Calculated properties

gas-phase dissociation SiMe4 → SiMe3 + CH3
functional: r2SCAN-D4//ωB97X-D3(BJ)
remark: not checked against measurements
bond dissociation energy at 0 K: 3.62 eV

gas-phase dissociation PdCp(allyl) → PdCp + allyl
functional: PBE0-D3(BJ)//ωB97X-D3(BJ)
remark: not checked against measurements; a structure keeps a stray imaginary mode
bond dissociation energy at 0 K: 2.93 eV

the gas-phase dissociation Rh(Me-amd)(CO)2 → Rh(Me-amd)(CO) + CO, Me-amd: N,N'-dimethylacetamidinato
functional: r2SCAN-D4//ωB97X-D3(BJ)
remark: not checked against measurements
bond dissociation energy at 0 K: 2.48 eV

the gas-phase dissociation TeMe(CF3) → TeMe + CF3
functional: ωB97M-V//ωB97X-D3(BJ)
remark: not checked against measurements
bond dissociation energy at 0 K: 2.27 eV

Mo(CO)2(NO) → Mo(CO)2 + NO (gas phase)
functional: r2SCAN-D4//ωB97X-D3(BJ)
remark: not checked against measurements; a ground state's spin is unsure
bond dissociation energy at 0 K: 3.17 eV

the gas-phase dissociation MoSF3 → MoSF2 + F
functional: CCSD(T)//ωB97X-D3(BJ)
remark: not checked against measurements; some of this molecule's thresholds have a large triples correction
bond dissociation energy at 0 K: 4.58 eV

the gas-phase dissociation MgCl(OH) → MgCl + OH
functional: CCSD(T)//ωB97X-D3(BJ)
remark: not checked against measurements
bond dissociation energy at 0 K: 4.72 eV

gas-phase dissociation AsH2(NMe2) → AsH2 + NMe2
functional: CCSD(T)//ωB97X-D3(BJ)
remark: not checked against measurements
bond dissociation energy at 0 K: 2.30 eV

the gas-phase dissociation Ni(OH)(Me-amd) → Ni(OH) + Me-amd, Me-amd: N,N'-dimethylacetamidinato
functional: PBE0-D3(BJ)//ωB97X-D3(BJ)
remark: not checked against measurements
bond dissociation energy at 0 K: 3.65 eV

gas-phase dissociation Et2S → CH3CH2SCH2CH2 + H, parent molecule: diethyl sulfide
functional: CCSD(T)//ωB97X-D3(BJ)
remark: not checked against measurements
bond dissociation energy at 0 K: 4.25 eV

gas-phase dissociation AlMe2(NHtBu) → AlMe(NHtBu) + CH3
functional: r2SCAN-D4//ωB97X-D3(BJ)
remark: not checked against measurements
bond dissociation energy at 0 K: 3.25 eV

reaction MoH<sub>3</sub>(g) → MoH<sub>2</sub>(g) + H(g)
functional: B2GP-PLYP-D3(BJ)//ωB97X-D3(BJ)
remark: not checked against measurements
bond dissociation energy at 0 K: 2.37 eV

WBr5 → WBr4 + Br (gas phase)
functional: B2GP-PLYP-D3(BJ)//ωB97X-D3(BJ)
remark: not checked against measurements
bond dissociation energy at 0 K: 2.27 eV

the gas-phase dissociation MoCl4(PMe3) → MoCl3(PMe3) + Cl
functional: ωB97M-V//ωB97X-D3(BJ)
remark: not checked against measurements; a ground state's spin is unsure
bond dissociation energy at 0 K: 3.29 eV

gas-phase dissociation (CF3)2C=CH2 → CF3CCH2 + CF3, parent molecule: hexafluoroisobutene
functional: B2GP-PLYP-D3(BJ)//ωB97X-D3(BJ)
remark: not checked against measurements
bond dissociation energy at 0 K: 4.46 eV

gas-phase dissociation AlH2(iPr) → AlH2 + iPr
functional: CCSD(T)//ωB97X-D3(BJ)
remark: not checked against measurements
bond dissociation energy at 0 K: 3.05 eV

the gas-phase dissociation AlBr2I → AlBrI + Br
functional: r2SCAN-D4//ωB97X-D3(BJ)
remark: not checked against measurements
bond dissociation energy at 0 K: 4.09 eV

the gas-phase dissociation WCl5(NHMe) → WCl4(NHMe) + Cl
functional: r2SCAN-D4//ωB97X-D3(BJ)
remark: not checked against measurements
bond dissociation energy at 0 K: 2.32 eV

the gas-phase dissociation InMeCl → InCl + CH3
functional: r2SCAN-D4//ωB97X-D3(BJ)
remark: not checked against measurements
bond dissociation energy at 0 K: 0.57 eV

the gas-phase dissociation Ru(EtCp)Me(CO)2 → Ru(EtCp)(CO)2 + CH3
functional: ωB97M-V//ωB97X-D3(BJ)
remark: not checked against measurements
bond dissociation energy at 0 K: 2.34 eV

gas-phase dissociation SnCl(NMe2)2 → SnCl(NMe2) + NMe2
functional: B2GP-PLYP-D3(BJ)//ωB97X-D3(BJ)
remark: not checked against measurements
bond dissociation energy at 0 K: 0.66 eV

the gas-phase dissociation Al(MeCp)Me → Al(MeCp) + CH3
functional: B2GP-PLYP-D3(BJ)//ωB97X-D3(BJ)
remark: not checked against measurements
bond dissociation energy at 0 K: 1.00 eV

gas-phase dissociation MoCp(CO)2 → MoCp(CO) + CO
functional: ωB97M-V//ωB97X-D3(BJ)
remark: not checked against measurements; a ground state's spin is unsure
bond dissociation energy at 0 K: 1.94 eV

gas-phase dissociation CoMe2 → CoMe + CH3
functional: ωB97M-V//ωB97X-D3(BJ)
remark: not checked against measurements
bond dissociation energy at 0 K: 2.09 eV

B(OH)<sub>2</sub> + OH dissociation channel of the isolated B(OH)<sub>3</sub> molecule
functional: ωB97M-V//ωB97X-D3(BJ)
remark: not checked against measurements
bond dissociation energy at 0 K: 6.32 eV

the gas-phase dissociation CH2FCHF → CH2FCH + F, parent molecule: 1,2-difluoroethyl radical
functional: B2GP-PLYP-D3(BJ)//ωB97X-D3(BJ)
remark: not checked against measurements; a ground state's spin is unsure
bond dissociation energy at 0 K: 5.16 eV

gas-phase dissociation SnMe3(SiH3) → SnMe2(SiH3) + CH3
functional: B2GP-PLYP-D3(BJ)//ωB97X-D3(BJ)
remark: not checked against measurements
bond dissociation energy at 0 K: 2.84 eV

reaction Si<sub>2</sub>H<sub>5</sub>Cl(g) → SiH<sub>3</sub>SiHCl(g) + H(g), parent molecule: chlorodisilane
functional: PBE0-D3(BJ)//ωB97X-D3(BJ)
remark: not checked against measurements
bond dissociation energy at 0 K: 3.55 eV

reaction RuI(CO)(g) → Ru(CO)(g) + I(g)
functional: CCSD(T)//ωB97X-D3(BJ)
remark: not checked against measurements; includes a large, rough spin-orbit shift; a ground state's spin is unsure
bond dissociation energy at 0 K: 2.50 eV

gas-phase dissociation Sb(NMe2)2 → Sb(NMe2) + NMe2
functional: r2SCAN-D4//ωB97X-D3(BJ)
remark: not checked against measurements; a ground state's spin is unsure
bond dissociation energy at 0 K: 1.89 eV

reaction PO<sub>2</sub>Br(g) → POBr(g) + O(g)
functional: ωB97M-V//ωB97X-D3(BJ)
remark: not checked against measurements
bond dissociation energy at 0 K: 4.82 eV

reaction SiClBr(g) → SiBr(g) + Cl(g)
functional: PBE0-D3(BJ)//ωB97X-D3(BJ)
remark: not checked against measurements
bond dissociation energy at 0 K: 4.35 eV